[DFT (PBEsol)] PtAl (P4/mmm), (110) surface, 11.4 Å film: near-Fermi-level density of states (DOS, window half-width ≈ 0.2 eV) = 0.293 states/eV per atom